DFT results

Crystal & Symmetry & Case & Functional & Remark & Surface energy σ [J/m^2] \\
\hline
Zr5NbC6(010) surface & C2/m & 9.8 Å thick & PET-OMat-S (machine-learned potential) & - & 2.85 \\
Mg3La3Pt2Pd(10-10) surface & P-62m & 13.2 Å thick & r2SCAN+SOC & - & 1.05 \\
IrCo3Ni(11-20) surface & R3m & 7.7 Å thick & r2SCAN meta-GGA & - & 2.47 \\
Li2MgTiO4(100) surface & I-4m2 & 10.1 Å thick & HSE06 hybrid DFT & - & 0.74 \\
K2MgH3F(010) surface & Immm & 10.1 Å thick & DFT (PBEsol) & - & 0.40 \\
Pb3Sn2Se2Te3 & C2/m & (100) surface, 19.1 Å film & DFT (PBEsol) & - & 0.44 \\
CoTi2S4(100) surface & C2/m & 5.5 Å thick & HSE06 hybrid DFT & doubtful: it includes the strain energy of another functional's geometry & 2.23 \\
Pt4In(001) surface & Imma & 13.9 Å thick & PET-OMat-S (machine-learned potential) & - & 1.42 \\
AgZnAsO4(100) surface & I-4 & 7.5 Å thick & r2SCAN meta-GGA & - & 0.75 \\
La5Ag4(010) surface & C2/m & 4.0 Å thick & HSE03 & doubtful: it includes the strain energy of another functional's geometry & 0.81 \\
TaAl6(101) surface & I4/mmm & 8.4 Å thick & EAM (force field) & - & 1.10 \\
SrTe(10-10) surface & P63/mmc & 15.9 Å thick & DFT (PBEsol) & - & 0.49 \\